Computed values

With HSE06 on r²SCAN geometries, we obtain for an H atom (neighbours Zn at 1.59 Å (which has 3 O), Ga at 1.87 Å (3 O); nearest O at 2.40 and 2.78 Å; H at 2.19 Å) at an O vacancy holding two H (charge 0; as two H on metals; the missing O was bonded to 2 Ga and 1 Zn; nearest metals Ga at 1.8 Å, Ga at 1.9 Å, Zn at 2.4 Å, Zn at 2.6 Å and Ga at 3.4 Å) in amorphous Ga-Zn oxide (Ga:Zn = 1:1) (remark: such values missed their lab check, which had only other elements; a learned potential made the glass; includes a lasting rearrangement of the glass) a C_Q (e²qQ/h) of ²H of 0.072 MHz and an EFG asymmetry parameter η of 0.25.

With r²SCAN on r²SCAN+rVV10 geometries, we obtain for a Ga atom (in C4H10GaO3; bonded to 2 C, and to O of the surface) of the adsorbed product of the step O-GaEt2* + O3 → O-GaEt(CH2CH2-OOOH)* (earlier: GaEt3 binds at O-H and loses Et as C2H6) on (101) face of alpha-cristobalite SiO2 carrying 4.9 hydroxyls per square nanometre as single silanols (adsorbate coverage of 0.61 per nm²) (remark: the product may have lower forms) a ground-state Bader charge of Ga of 1.47 e, a Bader charge on core-ionised Ga, counting the hole's positive charge of 1.76 e and a number of electrons gained by the adsorbate on core-hole formation from Bader analysis, which overestimates the charge transfer of 0.17.